DFT results

## HoFe₂Si₂ (I4/mmm)
r²SCAN, for the best-conducting or the mean polarisation results
remark: above a zero of ε1 at 1.92 eV that is too damped to count
lowest plasmon energy (best-conducting or mean polarization): 17.13 eV

## Ca₄GeO₆ (R3̄c)
HSE06 results
phonon thermal conductivity along a at room temperature from the BTE with HSE06 force constants: 4.16 W/m-K
BTE-calculated LTC along the b axis at room temperature using HSE06: 4.16 W/m-K
lattice thermal conductivity along the c axis at room temperature (BTE, HSE06): 6.25 W/m-K
Λ at κ_cum/κ_L = 0.5 (HSE06 phonon BTE, 300 K): 16.7 nm
isotropic average of κ_l at room temperature in the absence of isotopic disorder (HSE06 Boltzmann transport calculation): 4.90 W/m-K
fractional four-phonon scattering rate Γ_4/Γ_tot of heat-carrying phonons at room temperature from the HSE06 Boltzmann transport equation (BTE): 7.4 %

## cubic SrTiO₃, gap: HSE06, wavelength: 589, thickness: 500
r²SCAN with independent particles and HSE06's gap, where absorption reaches 1 per μm results
remark: by direct transitions alone, 0.39 eV above the indirect gap
absorption onset (α = 1 μm⁻¹): 3.72 eV

## KTbTe₄ (P4/nbm)
HSE06 results
remark: 4f levels left out
computed band gap E_g: 0.7 eV

## Mg₂ZnN₂ (I4/mmm)
r²SCAN results
enthalpy of formation: -0.6 eV/atom

## orthorhombic perovskite CaVO₃
r²SCAN results
largest atomic magnetic moment: 0.81 μB
magnetic polarization J: 0.22 T
ferromagnetic stabilization energy relative to the lowest competing magnetic order: 11 meV per magnetic atom

## Ga₂GeS (I4̄2d)
r²SCAN's bands fitted to HSE06's (with spin-orbit coupling) results
HSE06 band gap of the underlying bands, including spin–orbit coupling: 1.63 eV

## Mg₂ZrCu (I4/mmm)
Meep, on r²SCAN results
dense-line contrast of the mask: 92.3 %
best focus (BF) difference between two pitches on the photomask: 15.4 nm

## Sc₆TeO₁₂ (R3̄)
r²SCAN results
bulk modulus: 178 GPa

## Fe₅IrSi₂ (R3m)
r²SCAN results
net magnetic moment μ: 1.5 μB/atom

## ZnCN₂ (I4̄2d), (110) facet
r²SCAN results
IP: 6.3 eV

## α-GaGeTe
r²SCAN+rVV10 with the gap of HSE06, with independent particles results
n_max at 1550 nm: 3.34

## ordered Mg₀.₅Hg₀.₅Te (R3m)
r²SCAN+rVV10 with independent particles and HSE06's gap, where absorption reaches 1 per μm results
absorption onset (α = 1 μm⁻¹): 1.06 eV

## CsYO₂ (P6₃/mmc)
r²SCANh results
computed band gap E_g: 4.1 eV

## Sr₄Bi₂O (I4mm)
Boltzmann equation in r²SCAN+rVV10 results
mean relative phonon linewidth at room temperature (dispersion-corrected r2SCAN): 24.0 %

## K2HfF6 (C2/c)
r²SCAN0 results
enthalpy of formation: -3.8 eV/atom